Ni2ErB2 [C2/c], (3 1 0) facet, outermost layer NiB2, subsurface Er by DFT-r2SCAN → outer atoms move out from slab middle (Ni) -0.41 Å